Calculated properties

Q: What does DFT (r2SCAN) give for an O atom (bonded to 2 In and 1 Zn; 3.84 Å from the defect) at interstitial H (charge +1; as a hydroxyl; nearest metals In at 2.6 Å, In at 2.7 Å, In at 3.0 Å, In at 3.1 Å and In at 3.1 Å) in amorphous In-Zn oxide (In:Zn = 2:1) (remark: not checked against measurements; a learned potential made the glass; includes a lasting rearrangement of the glass; without the cell's charged background, about 0.2 eV higher per unit of positive charge; with the core hole its sign may differ)?
A: The initial-state contribution to the O 1s binding energy shift from the average over O atoms in the defect-free film is -0.63 eV and the O 1s BE shift (initial state only, same atom, defective minus pristine) is 0.34 eV.